Calculated properties

r2SCAN+D3(BJ) run on orthorhombic CBrN (space group Pmmn), under biaxial strain of +0.8% in the (010) plane finished: energy relative to the unstrained cell = 0.304 meV/atom, mean in-plane stress, positive in tension = 0.267 GPa
DFT (r2SCAN) run on calcite-type FeBO₃ (remark: doubtful) finished: electron effective mass = 3.70 m_e
MS-PBEl run on rhombohedral TiTa₂MoO₆ (space group R3) finished: magnetic moment = 0.20 μB/atom
mBEEF run on CdSc4Sb4Se (space group R3m), on the lattice of CdAl4Sb4Se finished: calculated smallest direct gap = 1.209 eV
MACE-MPA-0 (machine-learned potential) run on rhombohedral GeHfO₃ (space group R3m) finished: shear modulus (Hill average) = 49.37 GPa, Young's modulus (Hill average) = 129.9 GPa, elastic constant C11 = 234.4 GPa, elastic constant C12 = 116.0 GPa, elastic constant C13 = 70.70 GPa, elastic constant C33 = 135.3 GPa
DD-r2SCANH run on COS (space group R3m) finished: calculated band gap = 8.65 eV
hybrid DFT (HSE06) run on orthorhombic K₂PdSe₂ (space group Cmc2₁) finished: calculated band gap = 2.05 eV
DFT (PBEsol) run on Hg2Mg3S4Se (space group R3m), on the lattice of Pb2Mg3S4Se finished: calculated band gap = 0.23 eV